IGZO in P2/m, O interstitial complexed with an O interstitial (O_i–O_i), Ga and Zn ordered in rows, charge -2, on the O site with 2 Ga at 1.89 to 1.90 Å and 2 Zn at 1.99 to 2.34 Å, atom: Ga with 6 O at 1.85 to 2.25 Å, 1.9 Å from the defect by HSE06 ΔSCF on r²SCAN geometries (remark: such values missed their lab check, which had only other elements) => ΔBE(Ga 2p) vs. defect-free bulk -1.39 eV
amorphous-phase Ga2O3, Ga atom (neighbours O at 1.84, 1.85, 1.85 and 1.90 Å; nearest metal Ga at 2.82 Å; 2.01 Å from the defect) at an O vacancy (charge +2; the missing O was bonded to 3 Ga; nearest metals Ga at 2.0 Å, Ga at 2.1 Å, Ga at 2.7 Å, Ga at 3.0 Å and Ga at 3.0 Å) by LAK ΔSCF on r²SCAN geometries (remark: not checked against measurements; a learned potential made the glass; without the cell's charged background, about 0.2 eV higher per unit of positive charge) => Ga 2p core-level shift (CLS) from the mean Ga binding energy in the pristine film 0.17 eV
gallium zinc oxide (amorphous, 1 Ga per 5 Zn), Ga atom (with a share of the trapped electrons; neighbours O at 1.93, 1.99, 2.01 and 2.08 Å; nearest metal Zn at 2.39 Å; 2.26 Å from the defect) at an O vacancy holding one H (charge -1; as H on metal; the missing O was bonded to 1 Ga and 3 Zn; nearest metals Zn at 1.4 Å, Zn at 1.9 Å, Zn at 2.0 Å, Ga at 2.3 Å and Zn at 3.3 Å) by r²SCAN ΔSCF (remark: not checked against measurements; a learned potential made the glass; it may ionize in a larger cell; metals trap two of the electrons, and in HSE06 such forms are almost never as stable as charge +1; without the cell's charged background, about 0.2 eV higher per unit of positive charge) => Ga 2p core-level shift (CLS) from the mean Ga binding energy in the pristine film -0.85 eV
a-Al2O3 on a-In3GaZn2O8, Ga atom (bonded to 4 O at 1.81 to 1.90 Å; 4.3 Å into the amorphous In3GaZn2O8 from the interface) in a stack by r²SCAN ΔSCF on HSE06 geometries (remark: atoms' shifts narrowly missed their lab check; one small model of the interface) => Ga 2p chemical shift from the average binding energy in the bulk-like region of the amorphous In3GaZn2O8 0.19 eV
indium gallium oxide (amorphous, 1 In per 1 Ga), Ga atom (with a share of the trapped electrons; neighbours O at 1.88, 1.90 and 1.96 Å; nearest metal Ga at 2.43 Å; 3.1 Å from the defect) at interstitial H (charge -1; as a hydroxyl; nearest metals Ga at 2.4 Å, In at 2.6 Å, Ga at 2.9 Å, Ga at 3.0 Å and Ga at 3.1 Å) by LAK ΔSCF on r²SCAN geometries (remark: not checked against measurements; a learned potential made the glass; metals trap two of the electrons, and in HSE06 such forms are almost never as stable as charge +1; includes a lasting rearrangement of the glass; without the cell's charged background, about 0.2 eV higher per unit of positive charge) => Ga 2p core-level shift (CLS) from the mean Ga binding energy in the pristine film -0.43 eV
zinc blende gallium arsenide in F-43m, Ga vacancy (V_Ga), charge -3, atom: Ga with 4 As at 2.42 to 2.49 Å, 3.9 Å from the defect by r²SCAN ΔSCF (remark: such values missed their lab check, which had only other elements; one k-point can split like atoms by about 0.3 eV) => ΔBE(Ga 2p) vs. defect-free bulk -0.83 eV, initial-state contribution to the Ga 2p core-level shift relative to the perfect crystal -0.82 eV, core-hole screening component of the gallium 2p XPS chemical shift vs. the defect-free crystal -0.01 eV
amorphous SiO2 layer on beta-Ga2O3(010), Ga atom (bonded to 4 O at 1.78 to 1.86 Å; 0.6 Å into the β-Ga2O3 from the interface) in a stack by PBEsol ΔSCF on HSE06 geometries (remark: atoms' shifts narrowly missed their lab check; one small model of the interface) => shift in the gallium 2p binding energy from its average in the interior of the beta-Ga2O3 -0.02 eV, initial-state part of the Ga 2p shift (relative to the mean line inside the β-Ga2O3) -0.26 eV, final-state (screening) part of the Ga 2p shift (relative to the mean line inside the β-Ga2O3) 0.24 eV
amorphous In-Ga-Zn oxide (In:Ga:Zn = 3:1:2), Ga atom (neighbours O at 1.83, 1.84 and 1.85 Å; H at 1.60 Å; nearest metal Ga at 3.10 Å; 1.6 Å from the defect) at an O vacancy holding two H (charge +2; as one H on metal and a hydroxyl; the missing O was bonded to 2 In and 1 Ga; nearest metals Ga at 1.8 Å, In at 2.2 Å, In at 2.4 Å, Ga at 3.4 Å and Zn at 3.5 Å) by LAK ΔSCF on r²SCAN geometries (remark: not checked against measurements; a learned potential made the glass; without the cell's charged background, about 0.2 eV higher per unit of positive charge) => Ga 2p core-level shift (CLS) from the mean Ga binding energy in the pristine film 0.50 eV
a-In–Ga–Zn–O with cation ratio In:Ga:Zn = 1:2:1, Ga atom (neighbours O at 1.83, 1.84, 1.93, 1.96 and 2.20 Å; nearest metal Ga at 3.01 Å; 2.26 Å from the defect) at interstitial H (charge +1; as a hydroxyl; nearest metals Ga at 2.3 Å, Zn at 2.4 Å, Ga at 2.5 Å, Zn at 2.7 Å and Ga at 2.9 Å) by r²SCAN ΔSCF (remark: not checked against measurements; a learned potential made the glass; without the cell's charged background, about 0.2 eV higher per unit of positive charge) => Ga 2p core-level shift (CLS) from the mean Ga binding energy in the pristine film 0.20 eV
amorphous In-Ga-Zn oxide (In:Ga:Zn = 2:1:1), Ga atom (neighbours O at 1.88, 1.89, 1.99 and 2.23 Å; H at 1.64 Å; nearest metal Zn at 2.93 Å; 1.64 Å from the defect) at an O vacancy holding one H (charge -1; as H on metal; the missing O was bonded to 1 In, 1 Ga and 1 Zn; nearest metals In at 2.2 Å, In at 2.6 Å, Ga at 3.3 Å, Zn at 3.6 Å and Ga at 3.8 Å) by HSE06 ΔSCF on r²SCAN geometries (remark: not checked against measurements; a learned potential made the glass; it may ionize in a larger cell; metals trap two of the electrons, and in HSE06 such forms are almost never as stable as charge +1; includes a lasting rearrangement of the glass; without the cell's charged background, about 0.2 eV higher per unit of positive charge) => Ga 2p core-level shift (CLS) from the mean Ga binding energy in the pristine film -0.51 eV
GaN/SiO2 heterostructure formed on the polar surfaces of GaN, Ga atom (bonded to 3 N at 1.93 to 1.94 Å; 2.0 Å from the defect's centre; 5.9 Å into the GaN from the interface at the Ga face (0001) of GaN) at an N vacancy (charge +1; 5.9 Å into the GaN from the interface at the N face (000-1) of GaN) in a stack by PBEsol ΔSCF on HSE06 geometries (remark: atoms' shifts narrowly missed their lab check; one small model of the interface) => shift in the gallium 2p core-electron binding energy from its mean inside the pristine GaN 0.56 eV, initial-state contribution to the Ga 2p core-level shift relative to the mean line position inside defect-free GaN 0.96 eV, ΔE_B(Ga 2p), final-state component, referred to the average line inside the GaN in the defect-free structure -0.40 eV
wurtzite gallium nitride, Ru in an interstitial position (Ru_i), charge +2, atom: Ga with 4 N at 1.82 to 2.09 Å and 1 Ru at 2.30 Å, 2.3 Å from the defect by HSE06 ΔSCF on r²SCAN geometries (remark: such values missed their lab check, which had only other elements) => ΔBE(Ga 2p) vs. defect-free bulk 1.42 eV
Al0.25Ga0.75N(0001) with an overlayer of Al2O3, Ga atom (bonded to 3 N at 1.94 Å; 2.0 Å from the defect's centre; 6.0 Å into the Al0.25Ga0.75N from the interface at the Ga face (0001) of Al0.25Ga0.75N) at an N vacancy (charge +1; 6.1 Å into the Al0.25Ga0.75N from the interface at the N face (000-1) of Al0.25Ga0.75N) in a stack by r²SCAN ΔSCF on HSE06 geometries (remark: atoms' shifts narrowly missed their lab check; one small model of the interface; the glass has partly ordered) => Ga 2p binding energy shift with respect to the same atom without the defect 0.53 eV
a-In–Ga–Zn–O with cation ratio In:Ga:Zn = 1:3:2, Ga atom (with a share of the trapped electrons; neighbours O at 1.82, 1.86 and 1.90 Å; nearest metal In at 2.60 Å; 3.54 Å from the defect) at an O vacancy holding one H (charge -1; as H on metal; the missing O was bonded to 1 In, 1 Ga and 1 Zn; nearest metals Zn at 1.8 Å, In at 2.3 Å, Ga at 2.8 Å, Zn at 3.2 Å and Ga at 3.5 Å) by r²SCAN ΔSCF (remark: not checked against measurements; a learned potential made the glass; metals trap two of the electrons, and in HSE06 such forms are almost never as stable as charge +1; includes a lasting rearrangement of the glass; without the cell's charged background, about 0.2 eV higher per unit of positive charge) => Ga 2p core-level shift (CLS) from the mean Ga binding energy in the pristine film -0.40 eV
a-In–Ga–Zn–O with cation ratio In:Ga:Zn = 1:4:1, Ga atom (with a share of the trapped electrons; neighbours O at 1.94, 2.01, 2.06 and 2.10 Å; nearest metal Ga at 2.44 Å; 1.48 Å from the defect) at an O vacancy holding one H (charge -1; as H on metal; the missing O was bonded to 3 Ga; nearest metals Ga at 1.5 Å, Ga at 1.6 Å, Ga at 2.1 Å, Ga at 2.7 Å and Ga at 3.4 Å) by HSE06 ΔSCF on r²SCAN geometries (remark: not checked against measurements; a learned potential made the glass; metals trap two of the electrons, and in HSE06 such forms are almost never as stable as charge +1; without the cell's charged background, about 0.2 eV higher per unit of positive charge) => Ga 2p core-level shift (CLS) from the mean Ga binding energy in the pristine film -0.71 eV
indium gallium oxide (amorphous, 1 In per 5 Ga), Ga atom (neighbours O at 1.89, 1.92, 2.01 and 2.08 Å; H at 1.53 Å; nearest metal Ga at 2.77 Å; 1.53 Å from the defect) at an O vacancy holding two H (charge 0; as two H on metals; the missing O was bonded to 3 Ga; nearest metals Ga at 2.0 Å, Ga at 2.0 Å, Ga at 2.5 Å, Ga at 3.2 Å and Ga at 3.6 Å) by LAK ΔSCF on r²SCAN geometries (remark: not checked against measurements; a learned potential made the glass) => Ga 2p core-level shift (CLS) from the mean Ga binding energy in the pristine film -0.64 eV